MACE-MPA-0 (machine-learned potential) run on TaAlN2 [P-6] finished: lowest zone-center optical phonon frequency (negative if imaginary) = -121.0 1/cm
PBEsol run on Te₈Se [C2] finished: lowest zone-center optical phonon frequency (negative if imaginary) = 30.80 1/cm
SevenNet-l3i5 (machine-learned potential) run on EuCoPdAl₉ intermetallic [P-6m2] finished: lowest zone-center optical phonon frequency (negative if imaginary) = 29.91 1/cm
PBE run on OsRuAs₄ (osmium ruthenium arsenide) [P2/m], +1.5% uniaxial deformation along [001] finished: lowest zone-center optical phonon frequency (negative if imaginary) = 128.9 1/cm
PBE run on ordered Sn₀.₇₅Si₀.₂₅C [P-43m], +2.4% (001) biaxial strain, out-of-plane dimension fixed finished: lowest zone-center optical phonon frequency (negative if imaginary) = 136.3 1/cm, average high-frequency dielectric constant = 10.10, polarization-averaged long-wavelength refractive index = 3.179
PET-OMat-S (machine-learned potential) run on Fe₆GaSn intermetallic [P-6m2] finished: lowest zone-center optical phonon frequency (negative if imaginary) = 117.4 1/cm
WC run on C11b Pd₂Hf, +2.4% isotropic strain within the (001) plane finished: lowest zone-center optical phonon frequency (negative if imaginary) = 124.1 1/cm
Stillinger-Weber (force field) run on ordered Cd₀.₅Hg₀.₅Se [P3m1], -0.75% uniaxial deformation along [1-100] finished: lowest zone-center optical phonon frequency (negative if imaginary) = 58.66 1/cm
LDA run on gallium telluride (GaTe), atomically thin sheet, both in-plane lattice constants changed by -1.2% finished: lowest zone-center optical phonon frequency (negative if imaginary) = 44.16 1/cm
PET-OMat-S (machine-learned potential) run on Co₅Ni₂Cu intermetallic [P3m1] finished: lowest zone-center optical phonon frequency (negative if imaginary) = 52.82 1/cm
PET-OMat-S (machine-learned potential) run on Ru₃Cu₂NiAl₆ intermetallic [Cmmm] finished: lowest zone-center optical phonon frequency (negative if imaginary) = 66.80 1/cm
PBE+D4 run on LiAgClBr [P3m1], +3% isotropic strain within the (10-10) plane finished: lowest zone-center optical phonon frequency (negative if imaginary) = -169.8 1/cm